DFT results

According to HISS, interstitial iron next to interstitial hydrogen in Si (spin state with total moment 3 μB for defect charge +2 and 2 μB for defect charge +1, metastable form of the defect at charge +2) (remark: other motions may carry the capture; a real capture probably passes through an excited state; such barriers missed their lab check, and real ones can be far lower) has an Eb (Marcus), electron capture, q = +2 of 0.31 eV.

At the r²SCAN+rVV10 level, a shorted PbTiO3 FeCAP (P4mm phase, (001) orientation) with SrO-terminated SrRuO3(001) on both sides (abrupt interfaces, cubic perovskite SrRuO3 strained to match a single-domain, TiO2-terminated film of 17 cation planes, biaxial film strain -3%) (remark: not checked against measurements) shows an out-of-plane strain at the film center relative to bulk with the same in-plane lattice parameters of -4.2 % and an avg. out-of-plane polar cation–anion offset (bulk) of 0.60 Å.

At the RPBE//rev-vdW-DF2 level, the reaction RhF6(g) + 3 HCHO(g) → Rh(s) + 3 CO(g) + 6 HF(g) (remark: this method missed its lab check, putting depositions too far uphill) shows a reaction energy without zero-point or thermal corrections of -6.30 eV, a Gibbs free energy change at 200 °C for gaseous reactants and products each at 1 bar of -9.80 eV, a Gibbs free energy change at 300 °C for gaseous reactants and products each at 1 bar of -10.50 eV and a Gibbs free energy change at 400 °C for gaseous reactants and products each at 1 bar of -11.20 eV.

According to DFT-r2SCAN, the Σ99 (771)[1-10] symmetric tilt grain boundary in diamond-cubic C (remark: not checked against measurements) has a work of separation of the perfect crystal along the grain boundary planes of 10.27 J m-2.

At the ωB97M-V/C-PCM//B3LYP-D4 level, the aqueous cleavage of the Si-O bond of Si(OH)3-OSiH3 (a cluster model of SiO2) by F⁻ (2 further explicit waters, etchant at 1 mol/L, associative path) (remark: this method missed its lab check; the change with temperature is unreliable) shows a log₁₀(k_TST/s⁻¹) per bond (80 °C, [etchant] = 1 M) of 5.4.

At the RPBE ΔSCF on r²SCAN+rVV10 geometries level, a C atom (bonded to 3 H and C; one of 3 alike) of intact adsorbed tBuNH2 on bare Ru(0001) (coverage 0.99 per nm²) (remark: not checked against measurements) shows a core-level C 1s binding-energy shift (relative to C bonded to 3 H and C in gaseous tBuNH2, after adding the adsorbate-free surface's work function) of -0.80 eV.

At the r²SCAN+rVV10 level, polar orthorhombic (Pca21) ZrO2 with Y on 12.5% of the cation sites and F on 6.25% of the anion sites (stress-free, one quasi-random Zr28Y4O60F4 cell) shows an average clamped static dielectric constant of 23.7, a static dielectric constant along the long a axis at fixed strain of 20.6, a static dielectric constant along b at fixed strain of 24.7 and a static dielectric tensor component ε33 at fixed strain, with 3 along the polar axis c of 25.9.

According to HSE06 on r²SCAN geometries, an O atom (bonded to 4 Zn at 1.89 to 1.98 Å) in amorphous InZnO_x (In/Zn = 1/1) (quenched sample no. 1, free of defects) (remark: such values missed their lab check; a learned potential made the glass) has a ¹⁷O quadrupolar coupling constant C_Q of 2.14 MHz.